Calculated properties

r2SCAN+rVV10 gives tetragonal ordered Sr0.25Ca0.75Se in No. 123 an rms atomic displacement of strontium per Cartesian direction at 0 K of 0.041 Å, an rms atomic displacement of calcium per Cartesian direction at 0 K of 0.053 Å and an rms atomic displacement of selenium per Cartesian direction at 0 K of 0.043 Å. r2SCAN predicts that cubic Ba4Sb6O19 in No. 197 has an rms atomic displacement of barium per Cartesian direction at 0 K of 0.037 Å, an rms atomic displacement of antimony per Cartesian direction at 0 K of 0.029 Å and an rms atomic displacement of oxygen per Cartesian direction at 0 K of 0.055 Å. r2SCAN+U predicts that Ba3Fe2TiO9 in P63mc has an rms atomic displacement of barium per Cartesian direction at 0 K of 0.035 Å, an rms atomic displacement of iron per Cartesian direction at 0 K of 0.038 Å, an rms atomic displacement of titanium per Cartesian direction at 0 K of 0.037 Å and an rms atomic displacement of oxygen per Cartesian direction at 0 K of 0.058 Å. r2SCAN gives LaNi2AsN in Cmcm an rms atomic displacement of lanthanum per Cartesian direction at 0 K of 0.033 Å, an rms atomic displacement of nickel per Cartesian direction at 0 K of 0.043 Å, an rms atomic displacement of arsenic per Cartesian direction at 0 K of 0.037 Å and an rms atomic displacement of nitrogen per Cartesian direction at 0 K of 0.060 Å. r2SCAN gives RuAl2 in Fddd an rms atomic displacement of ruthenium per Cartesian direction at 0 K of 0.031 Å and an rms atomic displacement of aluminum per Cartesian direction at 0 K of 0.047 Å. r2SCAN+rVV10 predicts that rhombohedral Ga7Te10 in No. 155 has an rms atomic displacement of gallium per Cartesian direction at 0 K of 0.046 Å and an rms atomic displacement of tellurium per Cartesian direction at 0 K of 0.042 Å. r2SCAN gives güggenite (Cu2MgO3) an rms atomic displacement of copper per Cartesian direction at 0 K of 0.041 Å, an rms atomic displacement of magnesium per Cartesian direction at 0 K of 0.050 Å and an rms atomic displacement of oxygen per Cartesian direction at 0 K of 0.054 Å. r2SCAN gives triclinic Ba4ZrN4 in No. 2 an rms atomic displacement of barium per Cartesian direction at 0 K of 0.041 Å, an rms atomic displacement of zirconium per Cartesian direction at 0 K of 0.036 Å and an rms atomic displacement of nitrogen per Cartesian direction at 0 K of 0.071 Å. r2SCAN gives tetragonal K2HgO2 in No. 139 an rms atomic displacement of potassium per Cartesian direction at 0 K of 0.060 Å, an rms atomic displacement of mercury per Cartesian direction at 0 K of 0.039 Å and an rms atomic displacement of oxygen per Cartesian direction at 0 K of 0.068 Å. r2SCAN+rVV10 gives antifluorite sodium telluride an rms atomic displacement of sodium per Cartesian direction at 0 K of 0.075 Å and an rms atomic displacement of tellurium per Cartesian direction at 0 K of 0.045 Å. r2SCAN+rVV10 predicts that tetragonal K5Te3 in No. 87 has an rms atomic displacement of potassium per Cartesian direction at 0 K of 0.068 Å and an rms atomic displacement of tellurium per Cartesian direction at 0 K of 0.047 Å. r2SCAN+U+rVV10 predicts that monoclinic Al2VCl8 in No. 15 has an rms atomic displacement of aluminum per Cartesian direction at 0 K of 0.058 Å, an rms atomic displacement of vanadium per Cartesian direction at 0 K of 0.051 Å and an rms atomic displacement of chlorine per Cartesian direction at 0 K of 0.065 Å. r2SCAN gives AuCu3-type ScIn3 an rms atomic displacement of scandium per Cartesian direction at 0 K of 0.051 Å and an rms atomic displacement of indium per Cartesian direction at 0 K of 0.042 Å. r2SCAN+rVV10 predicts that tetragonal BiMgO2F in No. 99 has an rms atomic displacement of bismuth per Cartesian direction at 0 K of 0.031 Å, an rms atomic displacement of magnesium per Cartesian direction at 0 K of 0.049 Å, an rms atomic displacement of oxygen per Cartesian direction at 0 K of 0.055 Å and an rms atomic displacement of fluorine per Cartesian direction at 0 K of 0.073 Å. r2SCAN predicts that monoclinic Nd2MgSnO6 in No. 14 has an rms atomic displacement of neodymium per Cartesian direction at 0 K of 0.032 Å, an rms atomic displacement of magnesium per Cartesian direction at 0 K of 0.048 Å, an rms atomic displacement of tin per Cartesian direction at 0 K of 0.029 Å and an rms atomic displacement of oxygen per Cartesian direction at 0 K of 0.056 Å. r2SCAN+U gives Co2SiO4 in Pnma an rms atomic displacement of cobalt per Cartesian direction at 0 K of 0.041 Å, an rms atomic displacement of silicon per Cartesian direction at 0 K of 0.041 Å and an rms atomic displacement of oxygen per Cartesian direction at 0 K of 0.054 Å.